- silicon phosphide (SiP) (I4/m, No. 87), (110) face: DFT (r2SCAN) (remark: may be polar) surface energy per unit area 0.65 J/m²
- Zr2NbTe7 (I4/mmm), (110) surface: r2SCAN+rVV10 surface energy per unit area 0.73 J/m²
- Tl2MgGeSe4 (C2/c), (11-2) surface: r2SCAN+rVV10 (remark: perhaps lowered by a distortion) surface energy per unit area 0.34 J/m²
- AgMg2InSe4 (Cm), (010) surface: r2SCAN+rVV10 surface energy per unit area 0.51 J/m²
- CdZnSi2As4 (I-4), (103) surface: DFT (r2SCAN) (remark: may be polar) surface energy per unit area 0.79 J/m²
- CsSnBi (P-4m2), (101) surface: DFT (r2SCAN) (remark: may be polar) surface energy per unit area 0.17 J/m²
- MgAu2O4 (P21/c), (101) surface: DFT (r2SCAN) surface energy per unit area 1.05 J/m²
- BaCu2Ga2 (I4/mmm, No. 139), (103) face: DFT (r2SCAN) surface energy per unit area 0.62 J/m²
- B5CN4 (R3m, No. 160), (11-20) face: DFT (r2SCAN) surface energy per unit area 2.79 J/m²
- As6Ga2In4Sr3 (C2/c, No. 15), (100) face: DFT (r2SCAN) surface energy per unit area 0.74 J/m²
- W2OsN (P-6m2), (10-10) surface: DFT (r2SCAN) surface energy per unit area 3.29 J/m²
- PbS3 (P21/m), (10-2) surface: r2SCAN+rVV10 surface energy per unit area 0.25 J/m²
- F12S2Si (R-3m, No. 166), (10-11) face: r2SCAN+rVV10 (remark: perhaps lowered by a distortion) surface energy per unit area 0.11 J/m²
- CsCu3Se3 (P63/mcm, No. 193), (11-22) face: r2SCAN+rVV10 surface energy per unit area 0.21 J/m²
- N4Si2Ta (R3m, No. 160), (0001) face: DFT (r2SCAN) surface energy per unit area 0.04 J/m²
- CaO6SbSr2 (P21/c, No. 14), (010) face: DFT (r2SCAN) surface energy per unit area 0.82 J/m²